{"compound": "SiO₂(101) (α-cristobalite, 4.9 single silanols/nm²)", "system": "band of the wag of CH2 bonded to C and Ru (mixed with the bend of OH bonded to Si; the lower in wavenumber of 2 such; one mode per cell) at the reacting site after the step O-H* + Ru(EtCp)(dmpd) → O-Ru(dmpd)* + EtCpH (dmpd = 2,4-dimethylpentadienyl), A_cell = 1.6 nm²", "method": "DFT (PBEsol)", "remark": "not checked against measurements; the product may have lower forms", "IR intensity per cell from the dynamic dipole normal to the surface [km/mol]": 0.0}